Calculations on AsBiCa<sub>2</sub>Cd (Cmc2<sub>1</sub>, No. 36) with r2SCAN yield a m<sub>e</sub>* of 0.35 m₀.
With HSE06, we obtain for BiMn<sub>2</sub>Sb (R-3m, No. 166) a total magnetic moment per atom of 2.05 Bohr magnetons per atom.
With r2SCAN, we obtain for SmNiSi (I41md) a total magnetic moment per atom of 1.82 Bohr magnetons per atom.
Calculations on Hf2TiNi4Ge4 (Immm) (+1.6% uniaxial strain along [010], other dimensions held) with PBEsol yield a D(E) averaged from about 0.4 eV below to about 0.4 eV above E<sub>F</sub> of 0.463 states/eV per atom, a total energy per atom referenced to zero strain of 2.878 meV atom⁻¹ and a uniaxial stress σ (positive in tension) of 4.068 GPa.
Calculations on Hf3Nb3Pt2 (Pmm2) (on the lattice of Ta3Nb3Pt2) with PBEsol yield a D(E) averaged from about 0.2 eV below to about 0.2 eV above E<sub>F</sub> of 0.622 states/eV per atom, a Voigt–Reuss–Hill shear modulus of 103.7 GPa, a Young's modulus (Voigt–Reuss–Hill average) of 272.0 GPa, a polycrystalline Poisson's ratio ν (Hill average) of 0.311, a longitudinal sound velocity v<sub>l</sub> (polycrystalline) of 5.059 km/s and a transverse sound velocity v<sub>t</sub> of the polycrystalline aggregate of 2.649 km/s.
With r2SCAN, we obtain for PtRe2Se2Te4 (P-6m2) a D(E) averaged from about 0.2 eV below to about 0.2 eV above E<sub>F</sub> of 0.589 states/eV per atom, a spin polarization around the Fermi energy of 22.54 % and a maximum local spin moment of 0.904 μB.
Calculations on C<sub>18</sub>H<sub>4</sub>Br<sub>4</sub>N<sub>4</sub>S<sub>4</sub> (P-1, No. 2) with PET-OMat-S+D3(BJ) (machine-learned potential) yield a lowest Γ-point phonon frequency excluding acoustic modes (imaginary reported as negative) of 38.92 cm-1.
With HSE06, we obtain for Fe<sub>2</sub>NS<sub>3</sub> (C2/m, No. 12) (C2/m-type order, 0% pairs of dissimilar atoms) a total magnetic moment per atom of 0.17 Bohr magnetons per atom.
Calculations on CN<sub>2</sub>Pd (P6<sub>3</sub>/mmc, No. 194) with SevenNet-l3i5 (machine-learned potential) yield a mean atomic volume of 11.8 Å3/atom.
With HSE06+D3(BJ), we obtain for C<sub>14</sub>H<sub>8</sub>S<sub>6</sub> (P2<sub>1</sub>/c, No. 14) (pressure: 1 GPa) (remark: doubtful: the cell isn't fully relaxed; without LO-TO splitting) an ω<sub>max</sub>(Γ) of 3301 cm-1.
With PET-MAD-S 1.6 (machine-learned potential), we obtain for cadmium hexafluorozirconate (P-31c, No. 163) a mean atomic volume of 15.6 Å3/atom.
Calculations on Bi<sub>2</sub>PbS<sub>4</sub> (R-3m, No. 166) with AK13 yield an average electronic part of the relative permittivity of 9.741 and a long-wavelength refractive index n<sub>∞</sub> averaged over polarisation directions of 3.121.
With PBEsol, we obtain for Li2PbGeS3Se (Cm) a mean atomic volume of 21.1 Å3/atom.
With MACE-MPA-0 (machine-learned potential), we obtain for AlAs<sub>3</sub>In<sub>2</sub> (Cmcm, No. 63) an E<sub>f</sub> of -0.07 eV per atom.
With PBEsol, we obtain for MoNiTi<sub>2</sub> (P4/mmm, No. 123) an incompressibility of 175 GPa.
Calculations on MnN<sub>2</sub>Pd (I-42d, No. 122) ([100] axis strained uniaxially by -1.2%) with WC yield a calculated bandgap energy of 0.00 eV.
With MN15-L, we obtain for AgIn<sub>4</sub>Ni (P4/mmm, No. 123) a D(E) averaged from about 0.2 eV below to about 0.2 eV above E<sub>F</sub> of 0.351 states/eV per atom.
Calculations on CdZr2Mo (P4/mmm) with PET-OMat-S (machine-learned potential) yield a C<sub>44</sub> of 18.94 GPa, a polycrystalline Poisson's ratio ν (Hill average) of 0.370, a longitudinal sound velocity v<sub>l</sub> (polycrystalline) of 4.148 km/s, a transverse sound velocity v<sub>t</sub> of the polycrystalline aggregate of 1.883 km/s and a Debye temperature from elastic wave velocities of 230.5 K.
Calculations on AsCa<sub>4</sub>ClS<sub>2</sub> (I4/mmm, No. 139) with HSE06 yield an incompressibility of 50 GPa.
With PBEsol, we obtain for Rb2LiAsF6 (Fm-3m) (-2.4% uniaxial strain along [001]) a mean atomic volume of 14.5 Å3/atom.
Calculations on Ga3AlPBi3 (Pmm2, No. 25) with WC (remark: doubtful: it includes the strain energy of another functional's geometry) yield an E<sub>f</sub> of -0.02 eV per atom.
With DD-r2SCANH, we obtain for CsRbAs2O5 (P1) a calculated E<sub>g</sub> (direct) of 7.103 eV.
With LDA, we obtain for CoFe<sub>2</sub>Mn (P4/mmm, No. 123) ([001] axis strained uniaxially by +1.5%) a total magnetic moment per atom of 1.62 Bohr magnetons per atom.
With PBEsol, we obtain for SmAgGe (Cmc21) an E<sub>f</sub> of -0.55 eV per atom.
With rev-vdW-DF2, we obtain for manganese disulfide (P6<sub>3</sub>mc, No. 186) ((0001) biaxial strain, ε = -3.6%) (remark: doubtful) a total energy per atom referenced to zero strain of 10.80 meV atom⁻¹.
With HSEsol, we obtain for NbS<sub>4</sub>V (C2/m, No. 12) a maximum local spin moment of 1.457 μB.
With HSE06, we obtain for AuMgRuTa (F-43m, No. 216) a D(E) averaged from about 0.2 eV below to about 0.2 eV above E<sub>F</sub> of 0.515 states/eV per atom and a ⟨v<sub>F</sub>⟩ of 5.263 10⁵ m/s.
Calculations on ordered Ge<sub>1.5</sub>Si<sub>1.5</sub>C (Pm, No. 6) with PET-MAD-S 1.6 (machine-learned potential) yield a mean atomic volume of 16.2 Å3/atom.
With r2SCAN, we obtain for IrRu (P-3m1, No. 164) ((0001) biaxial strain, ε = -2%) a lattice parameter a of 2.669 angstrom, a c-axis lattice parameter of 8.798 angstrom, a ρ<sub>calc</sub> of 17.95 g/cm^3, a mean NN distance of 2.638 angstrom, a shortest Ir nearest-neighbour distance of 2.669 angstrom and a d<sub>max</sub> from Ir to its first coordination shell of 2.774 angstrom.
Calculations on As<sub>4</sub>GeSTe<sub>6</sub> (P-3m1, No. 164) with r2SCAN+rVV10 yield a m<sub>e</sub>* of 0.19 m₀.
Calculations on Mo<sub>3</sub>Ti<sub>5</sub> (P4/mmm, No. 123) with HSE06 yield a D(E) averaged from about 0.2 eV below to about 0.2 eV above E<sub>F</sub> of 0.933 states/eV per atom.
With r2SCAN, we obtain for Ba<sub>2</sub>RuS<sub>6</sub>Sr (I4/m, No. 87) a D(E) averaged from about 0.2 eV below to about 0.2 eV above E<sub>F</sub> of 0.372 states/eV per atom and a maximum local spin moment of 0.000 μB.